Simulation summary

V2Nb2CN3 in Pmm2 | r2SCAN meta-GGA | average volume per atom 9.9 Å³/atom